{"formula": "Na3PSe4", "sg": "Pmn2_1, #31", "xc": "HLE17", "electron band mass [m_0]": 0.86}
{"formula": "Ba2Bi2O5", "sg": "P2_1/c, #14", "case": "at 1.5 gigapascals", "xc": "N12", "electron band mass [m_0]": 0.60}
{"formula": "AsF3O4Sn3", "sg": "R3, #146", "xc": "vdW-DF-C09", "electron band mass [m_0]": 1.00}
{"formula": "C4N4NiZn", "sg": "P4_2/mcm, #132", "xc": "PBEsol", "electron band mass [m_0]": 1.88}
{"formula": "IrSbTe", "sg": "P2_13, #198", "case": "biaxially strained by +1% in the (111) plane", "xc": "TM", "electron band mass [m_0]": 0.74}
{"formula": "Ba3O4Zn", "sg": "R-3c, #167", "xc": "r2SCAN", "electron band mass [m_0]": 0.95}
{"formula": "ordered Mg0.5Cd0.25Zn0.25Se", "sg": "Cm, #8", "xc": "r2SCAN", "electron band mass [m_0]": 0.16}
{"formula": "BiMoN3", "sg": "Ama2", "xc": "PBEsol", "electron band mass [m_0]": 0.39}
{"formula": "monoclinic AlNbO4", "sg": "C2/m", "case": "+4.5% shear strain between [100] and [010]", "xc": "HSE06", "remark": "doubtful", "electron band mass [m_0]": 1.30}
{"formula": "Ag2C2O6Pb", "sg": "P-3, #147", "xc": "r²SCAN+rVV10", "electron band mass [m_0]": 1.27}
{"formula": "Ba5O15Sb3Ta", "sg": "P3m1, #156", "xc": "PBEsol", "electron band mass [m_0]": 0.41}
{"formula": "spinel Ga2O4Zn", "sg": "Fd-3m, #227", "xc": "PBEsol", "electron band mass [m_0]": 0.24}